With LAK + Boltzmann transport with a constant mean free path, we obtain for LaZnSn (P63/mmc) (r2SCAN structure) (remark: the same calculation in r2SCAN missed its lab check; the mean Hall coefficient's sign depends on the scattering that is assumed) an ordinary RH at 295 K (H ∥ a, low-field limit, negative if electron-like) of -26.4 ×10⁻¹⁰ m³/C, a low-field ordinary Hall coefficient RH at 295 K for B ∥ c of -5.86 ×10⁻¹⁰ m³/C and an orientationally averaged weak-field ordinary Hall coefficient at 295 K of -19.5 ×10⁻¹⁰ m³/C.

Calculations on PdBi (P63/mmc) (r2SCAN structure) with r2SCAN + Boltzmann transport with a constant mean free path (remark: this method missed its lab check) yield an ordinary RH at 295 K (H ∥ a, low-field limit, negative if electron-like) of -1.12 ×10⁻¹⁰ m³/C, a low-field ordinary Hall coefficient RH at 295 K for B ∥ c of -1.84 ×10⁻¹⁰ m³/C and an orientationally averaged weak-field ordinary Hall coefficient at 295 K of -1.36 ×10⁻¹⁰ m³/C.

Calculations on tetragonal Nb5GaSn2 (I4/mcm) (r2SCAN lattice parameters and atomic positions) with LAK + Boltzmann transport with a constant mean free path (remark: the same calculation in r2SCAN missed its lab check) yield an ordinary RH at 295 K (H ∥ a, low-field limit, negative if electron-like) of 1.68 ×10⁻¹⁰ m³/C, a low-field ordinary Hall coefficient RH at 295 K for B ∥ c of -6.54 ×10⁻¹⁰ m³/C and an orientationally averaged weak-field ordinary Hall coefficient at 295 K of -1.06 ×10⁻¹⁰ m³/C.

With r2SCAN + Boltzmann transport with a constant relaxation time, we obtain for orthorhombic YCoC2 (Amm2) (relaxed using the r2SCAN functional, a the shortest axis and c the longest) (remark: this method missed its lab check on Hall coefficients for a constant mean free path; the mean Hall coefficient's sign depends on the scattering that is assumed) an ordinary RH at 295 K (H ∥ a, low-field limit, negative if electron-like) of 5.31 ×10⁻¹⁰ m³/C, an ordinary RH at 295 K (H ∥ b, low-field limit, negative if electron-like) of 2.58 ×10⁻¹⁰ m³/C, a low-field ordinary Hall coefficient RH at 295 K for B ∥ c of -9.22 ×10⁻¹⁰ m³/C and an orientationally averaged weak-field ordinary Hall coefficient at 295 K of -0.444 ×10⁻¹⁰ m³/C.